Calculated properties

Pt5Ge (C2/m), neutral vacant Pt site (VPt) (next to 2 Ge and 10 Pt), 36-atom cell, Pt-rich by DFT-PBEsol => energy of formation 0.83 eV
In5GaAl2As8 (Pm) by r2SCAN+D4 => computed largest energy gap near the Fermi level 0.599 eV, computed occupied-unoccupied gap 0.599 eV
WSSe (Pmma), neutral Se self-interstitial (Se_i), 24-atom cell, from the pure elements by rev-vdW-DF2 (remark: doubtful: it includes the strain energy of another functional's geometry) => energy of formation 2.98 eV
PdTe5 (P2/m), Pb substituting for Pd, 1 in 4 by vdW-DF3-opt1 (remark: doubtful: it includes the strain energy of another functional's geometry) => energy of substitution 0.87 eV
GaAl6P4As3 (R3m), neutral vacant Al site (VAl) (site 3 of 6), 42-atom cell by DFT-r2SCAN => average displacement of first-nearest-neighbor atoms away from the defect site 0.043 Å, maximum change in position of a host atom 0.059 Å
full-Heusler ScPd2Sn, W substitutional on Sc (WSc), 1 in 8 by DFT-r2SCAN => density of states within about 0.4 eV of the Fermi energy 0.428 states/eV per atom
Pt3PdNi4 (P4mm), (110) slab, 5.7 Å film by DFT-r2SCAN (remark: doubtful) => vacuum work function 5.10 eV
Pt4Ag (C2/m), (001) slab, 17.9 Å film by DFT-r2SCAN => vacuum work function 5.77 eV
Mg2HgZn3S6 (Cm), neutral vacant S site (VS) (next to 1 Hg, 2 Mg and 1 Zn), 36-atom cell by DFT-HSE06 => computed largest energy gap near the Fermi level 3.094 eV, computed occupied-unoccupied gap 3.094 eV
ZrO2, (001)-oriented slab, about 8 Å thick by WC => ionization energy 7.02 eV
As (P-3m1), neutral N interstitial, 36-atom cell by rVV10 => density of states within about 0.4 eV of the Fermi energy 0.124 states/eV per atom
Rb2NbCl6 (Fm-3m) by rMS-RPBEl => computed E_g 0.00 eV
W2MoN3 (C2), neutral W antisite on the Mo site (WMo), 36-atom cell, from the pure elements by r2SCAN+SOC (remark: doubtful: it includes the strain energy of another functional's geometry) => energy of formation 0.62 eV
PbBi2Po4 (R-3m), ultrathin sheet, 2 layers by r2SCAN+rVV10+SOC => vacuum work function 4.36 eV
La5InTe4 (I4/m), S substitutional on Te (STe), 1 in 16 by DFT-r2SCAN => energy of substitution -0.74 eV
InGaAl4Sb6 (P1), neutral Al vacancy (site 4 of 4), 24-atom cell by mBEEF => computed largest energy gap near the Fermi level 0.510 eV, computed occupied-unoccupied gap 0.000 eV
Bi3InSb2Te9, Hf substitutional on Sb (HfSb) (site 2 of 2) in a sheet, 1 in 4 by vdW-DF-cx (remark: doubtful) => vacuum work function 4.63 eV
Ag8Te23SI8 (P1) by DFT-HSE06 => lattice parameter a 10.37 Å, cell length b 10.16 Å, lattice parameter c 16.32 Å
delafossite AgInO2 (R-3m), (10-10) slab, 4.7 Å film by DFT-PBEsol => specific surface energy 1.53 J/m^2
BaI2O6 (C2/c), (110) slab, 12.3 Å film by HLE16 => ionization energy 8.26 eV
Sr3GeN3 (R-3), Sn substitutional on Ge (SnGe), 1 in 6 by DFT-r2SCAN => lattice parameter a 9.719 Å, lattice parameter c 9.885 Å, average distance from the dopant site to its 3 nearest neighbors 2.112 Å, relative change in mean atomic volume 1.750 %
Ca2PdCuP2 (P-6m2), neutral vacant Ca site (VCa), 24-atom cell by r2SCAN+D3(BJ) => density of states within about 0.4 eV of the Fermi energy 0.424 states/eV per atom
TaCo5 (Cmmm) by DFT-HSE06 => computed E_g 0.00 eV
HfNb2B4 (Immm), (010) slab, 8.3 Å film by DFT-r2SCAN => nearest-neighbor distance averaged over all atoms 2.065 Å, slab thickness between the outermost nuclei 6.755 Å, shortest interatomic distance 1.821 Å
BaBi4O6Br2 (I4/mmm), neutral O interstitial, 26-atom cell by HSE06+D3(BJ) => density of states within about 0.4 eV of the Fermi energy 0.058 states/eV per atom
Y2VIr3 (R-3m) by DFT-r2SCAN => lattice parameter a 5.568 Å, lattice parameter c 11.91 Å, volumetric mass density 12.54 g cm⁻³, nearest-neighbor distance averaged over all atoms 2.682 Å, mean nearest-neighbour (NN) distance of iridium for a coordination number of 12 2.899 Å
NaLiMnS2 (P1), neutral Li antisite on the Na site (LiNa), 30-atom cell by DFT-r2SCAN => average displacement of first-nearest-neighbor atoms away from the defect site -0.009 Å, maximum change in position of a host atom 0.064 Å
Ba2FeNbO6 (Fm-3m), Sn substituting for Nb, 1 in 4 by DFT-HSE06 (remark: not the ground state) => computed largest energy gap near the Fermi level 1.952 eV, computed occupied-unoccupied gap 0.000 eV, total spin moment m_s of the cell 19 μB, largest local magnetic moment (spin contribution) 4.232 μB
Ag9Zn2Ga (P4/mmm) by DFT-r2SCAN => lattice parameter a 4.085 Å, lattice parameter c 11.95 Å
RuCo4Ni (Amm2), (110) surface, 5.3 Å film by DFT-HSE06 => net magnetic moment μ 1.85 μB/atom
CoPt5, (110)-oriented slab, about 8 Å thick ({100} on the underlying cubic axes), with Ir for the outermost Co by DFT-HSE06 => net magnetic moment μ 0.60 μB/atom
Sr4TaTi3O12 (Im-3m), neutral O interstitial, 40-atom cell by DFT-r2SCAN => density of states within about 0.4 eV of the Fermi energy 0.018 states/eV per atom